Compound; Space group; System; Method; Remark; Energy of formation [eV/atom]
orthorhombic HfTaSi; Ima2; -; DFT-PBEsol; -; -0.69
tetragonal Ga3AsSb2; P-4m2; -; optB88-vdW; doubtful: it includes the strain energy of another functional's geometry; -0.18
cubic Mg2AuAg; Fm-3m; input cell with Fm-3m symmetry; DFT (r2SCAN); -; -0.43
orthorhombic MgCd2Te3; Cmc21; -; TM; -; -0.50
KRb2YI6; R-3; -; DFT (r2SCAN); -; -1.84
tetragonal BaPbF4; P4/mmm; -; MS1; -; -3.10
monoclinic Ca4La3YZn4; Cm; -; DFT (LDA); doubtful: it includes the strain energy of another functional's geometry; -0.13
monoclinic Sn3S2I2; C2/m; -; hybrid DFT (HSE06); -; -0.46
trigonal Ga5AlPSb5; P3m1; -; hybrid DFT (HSE06); doubtful: it includes the strain energy of another functional's geometry; -0.24
rhombohedral BaCuSi2; R-3m; -; SCAN; doubtful: it includes the strain energy of another functional's geometry; -0.26
triclinic PN2Br5; P1; -; PET-MAD-S 1.6+D3(BJ) (machine-learned potential); -; -0.43
NbW4RuC6; P-6m2; -; AM05; -; -0.07